DFT results

When the gas-phase reaction cyclo[CH2CH2CH2CHCH] → cyclo[CH2CH2CHCHCH] + H is calculated with ωB97M-V//PBE0-D3(BJ) (remark: not checked against measurements), the heat of reaction, ΔH, at 298 K is 349.1 kJ mol⁻¹. When the abstraction Zn(C2H5)2(g) + H(g) → Zn(CH3CH)(C2H5)(g) + H2(g) is calculated with r2SCAN-D4//ωB97X-D3(BJ), the reaction enthalpy ΔHr (298 K) is -52.4 kJ mol⁻¹. We ran ωB97M(2)//PBE0-D3(BJ) on the gas-phase reaction Ti(NHMe)(OMe)3 → TiH(OMe)3 + HN=CH2 (remark: not checked against measurements) and found that its ΔrH(298 K) is 192.3 kJ mol⁻¹. When the gas-phase reaction Mo(PhMe)2 → Mo(cyclo[C(CH2)CHCHCHCHCH])(PhMe) + H is calculated with r2SCAN-D4//PBE0-D3(BJ) (remark: not checked against measurements), the heat of reaction, ΔH, at 298 K is 345.5 kJ mol⁻¹. We ran r2SCAN-D4//PBE0-D3(BJ) on the gas-phase reaction AlCl2(NiPr2) → AlCl2(NHiPr) + propene (remark: not checked against measurements) and found that its ΔrH(298 K) is 60.0 kJ mol⁻¹. When the gas-phase reaction SiF3(NHiPr) → SiHF3 + HN=CMe2 is calculated with PBE0-D3(BJ) (remark: not checked against measurements), the ΔrH(298 K) is 162.6 kJ mol⁻¹ and the entropy of reaction at 298 K and 1 bar is 160 J/(mol K). When the gas-phase reaction Ru(EtCp)2 → Ru(cyclo[C(CH2)CHCHCHCH])(EtCp) + CH3 is calculated with PBE0-D3(BJ) (remark: not checked against measurements), the heat of reaction, ΔH, at 298 K is 328.5 kJ mol⁻¹ and the entropy of reaction at 298 K and 1 bar is 178 J/(mol K). When the gas-phase reaction MoOCl4 + NH3 → MoOCl3(NH2) + HCl is calculated with r2SCAN-D4//PBE0-D3(BJ) (remark: not checked against measurements), the ΔrH(298 K) is 30.8 kJ mol⁻¹. We ran PBE0-D3(BJ) on the gas-phase reaction Al(iPr-amd)(C2H5)2 → Al(CH3CH(CH3)NC(CH3)NCHCH3)(C2H5)2 + CH3 (iPr-amd: N,N'-diisopropylacetamidinate) (remark: not checked against measurements) and found that its heat of reaction, ΔH, at 298 K is 307.1 kJ mol⁻¹ and its entropy of reaction at 298 K and 1 bar is 183 J/(mol K). We ran CCSD(T)//PBE0-D3(BJ) on the gas-phase reaction SiH4 + H2S → SiH3(SH) + H2 (remark: not checked against measurements) and found that its ΔrH(298 K) is -35.5 kJ mol⁻¹. We ran r2SCAN-D4//PBE0-D3(BJ) on the gas-phase reaction IrHCl2 → IrCl + HCl (remark: not checked against measurements; spin-orbit coupling is treated only roughly) and found that its ΔrH(298 K) is 270.0 kJ mol⁻¹. We ran ωB97M(2)//PBE0-D3(BJ) on the gas-phase reaction Te(NEt2)2 → Te(NHEt)(NEt2) + C2H4 (remark: not checked against measurements) and found that its ΔrH(298 K) is 78.4 kJ mol⁻¹.